First-principles data

* 4H-SiC, zinc substituting for carbon (Zn_{C}), 4H polytype, hexagonal (h) C site, charge -1, 1 unpaired electron: GGA-PBEsol (remark: rough, as its electronic state depends on the k-points) radial distance R of the 2 nearest Si atoms from Zn 2.13 Å, d(Zn–Si) for the 3rd–4th nearest Si atoms 2.13 Å